Crystal	Symmetry	System	Method	Remark	Result
2H-calcium digermanide	-	(0001) plane strained biaxially by +2%	GGA-PBE	-	average DOS within approximately ±0.2 eV of the Fermi level 0.126 states/eV per atom; strain energy per atom 6.268 meV atom⁻¹; half-trace of the in-plane stress tensor (compression negative) 2.016 GPa
VAsBr	-	sheet, on the lattice of TaAsBr	GGA-PBE	-	average DOS within approximately ±0.2 eV of the Fermi level 1.040 states/eV per atom; spin polarisation near the Fermi level -18.20 %; largest local magnetic moment (spin contribution) 0.174 μB
rhombohedral bismuth chromite	No. 155	-	PET-OMat-S (machine-learned potential)	-	min. optical phonon freq. at Γ (imag. as negative) 106.0 1/cm
Cu3Sn	P63/mmc	-	GGA-PBEsol	doubtful	average DOS within approximately ±0.2 eV of the Fermi level 0.289 states/eV per atom